- hexagonal GaN, gallium-site iron neighboring gallium-site boron, charge 0, spin 5/2, about C1 symmetry, nucleus: Ga with 4 N at 1.95 to 1.96 Å, 3.21 Å from the atom with the most spin: hybrid DFT (HSE06) (remark: the isotropic part lacks core polarization) principal ⁶⁹Ga hyperfine value (smallest in size) 4.76 MHz, principal ⁶⁹Ga hyperfine value (middle in size) 5.45 MHz, principal ⁶⁹Ga hyperfine value (largest in size) 7.97 MHz